DFT results

* O-doped asymmetric (8 -9 1 5)/(4 -3 -1 -15) grain boundary (86°) in hcp Ru, lowest configuration found in the search, areal density 1.93 solute atoms/nm²: r2SCAN + Landauer transport (remark: this method missed its lab check on pure metals' clean boundaries; the solute changed the boundary's structure) RA_doped − RA_clean 0.026 fΩ m², specific resistance (resistance × area) 0.840 fΩ m², mean electron reflectivity seen from the (8 -9 1 5) grain 55.0 %, mean electron reflectivity seen from the (4 -3 -1 -15) grain 60.8 %, G/A (Landauer) 0.6901 ×10¹⁵ S/m²
* Al at the Σ3 (111)[1-10] symmetric tilt grain boundary in bcc Mo, substituting for Mo, 2.91 solute atoms per nm²: PBEsol + Landauer transport (remark: the same calculation in r2SCAN missed its lab check on pure metals' clean boundaries; may not be converged) RA_doped − RA_clean 0.108 fΩ m², specific resistance (resistance × area) 0.881 fΩ m², mean electron reflection probability 52.4 %, G/A (Landauer) 0.5953 ×10¹⁵ S/m²
* W at the Σ5 (310)[001] symmetric tilt grain boundary of Cu (fcc), substitutional solute on the Cu site, 2.47 atoms nm⁻²: LAK + Landauer transport (remark: the same calculation in r2SCAN missed its lab check on pure metals' clean boundaries; may not be converged) RA_doped − RA_clean 0.49 fΩ m², specific resistance (resistance × area) 0.647 fΩ m², mean electron reflection probability 42.5 %, G/A (Landauer) 0.6572 ×10¹⁵ S/m²